Calculated properties

At the HSE06 level, Mg2SnGeAs3P [P1] (remark: doubtful: it includes the strain energy of another functional's geometry) shows a mixing enthalpy with respect to I-4 Mg2SnGeP4 and I-4 Mg2SnGeAs4 of 2.100 meV atom⁻¹.